Simulation summary

PBEsol gives a neutral Rh vacancy in cubic Laves phase CaRh2 (calculated in a cell of 24 atoms) a density of states within about 0.4 eV of the Fermi energy of 1.019 states/eV per atom.
PBEsol+SOC gives a Pb-for-Fe substitution (4-fold site) in cubic Fe3O4 (16.7% Pb doping) a density of states within about 0.4 eV of the Fermi energy of 0.777 states/eV per atom, a total spin moment per cell of 22.12 μ_B, a maximum local spin moment of 3.839 μ_B and a maximum magnitude of the site-projected orbital moment of 0.064 μ_B.
OFR2 predicts that neutral O at an interstitial site in Ti5Al2C2N in R-3m (calculated in a cell of 40 atoms) has a density of states within about 0.4 eV of the Fermi energy of 0.377 states/eV per atom.
PBEsol gives a neutral Sb vacancy (site 5 of 6) in In7AsSb6 in R3m (calculated in a cell of 42 atoms) a density of states within about 0.4 eV of the Fermi energy of 0.183 states/eV per atom.
BEEF-vdW predicts that a Hf-for-Ta substitution (10-fold site) in Ta2Ni3 in P4/nmm (1 out of 16) has a density of states within about 0.4 eV of the Fermi energy of 0.513 states/eV per atom.
r²SCAN+SOC gives a Pb-for-In substitution in MgPd3In3 in R-3m (1 out of 12) a density of states within about 0.4 eV of the Fermi energy of 0.391 states/eV per atom.
BEEF-vdW gives a Ge-for-Ga substitution (next to 1 Au and 2 Ga) in Sc3Au2Ga4 in C2/m (1 out of 16) a density of states within about 0.4 eV of the Fermi energy of 0.497 states/eV per atom.
LDA predicts that Pd2Ag5 in C2/m has a density of states within about 0.4 eV of the Fermi energy of 0.295 states/eV per atom.
r2SCAN predicts that YRh4Ga6 in P-6m2 has a density of states within about 0.4 eV of the Fermi energy of 0.376 states/eV per atom.
MS-PBEl gives a Zr-for-Hf substitution in VHf2TaC4 in R-3m (1 out of 8) a density of states within about 0.4 eV of the Fermi energy of 0.322 states/eV per atom.
r2SCAN predicts that a neutral Zn vacancy (4-fold site) in La2AgZn3Ga4 in P-4m2 (30-atom cell) has a density of states within about 0.4 eV of the Fermi energy of 0.431 states/eV per atom.
HSE06 gives a neutral Cu antisite on the Zn site in Mg3Cu2Zn2P4 in P-3m1 (calculated in a cell of 33 atoms) a density of states within about 0.4 eV of the Fermi energy of 0.084 states/eV per atom.